crystal  space group  system  method  result  expt.
orthorhombic SiO<sub>2</sub>(1 1 0) surface  #20  film thickness 8.8 Å  r²SCAN  ionization potential 7.33 eV  SiO2 (amorphous): ionisation energy = 9.4 eV
trigonal Cd<sub>2</sub>HgS<sub>2</sub>Se  #156  chlorine dopant on a selenium site, substituted fraction x = 1/4  WC  calculated widest gap near the Fermi level 0.212 eV; calculated gap between filled and empty levels 0.000 eV  -